formula, space group, case, functional, result, measured
tetrataenite (FeNi), -, -, vdW-DF-cx, density of states within about 0.4 eV of the Fermi level 0.824 states/eV per atom; spin polarisation near the Fermi level -26.85 %; largest spin moment on one atom 2.518 μB, "Fe0.5Ni0.5 (alloy, Fm-3m): ordered moment 2.6 μB (for Fe, neutron diffraction and magnetometry)"
GePdPtSi, "Pmc2₁, #26", -, PBE, density of states within about 0.4 eV of the Fermi level 0.272 states/eV per atom, -
NbS₃SeW, "P3m1, #156", "neutral Se vacancy, 24-atom cell", PBE+D3(BJ), density of states within about 0.4 eV of the Fermi level 0.271 states/eV per atom, -
TiMoS2Se2, P3m1, "As substituting for S (next to 3 Mo), 12.5% As", rev-vdW-DF2, density of states within about 0.4 eV of the Fermi level 0.430 states/eV per atom, -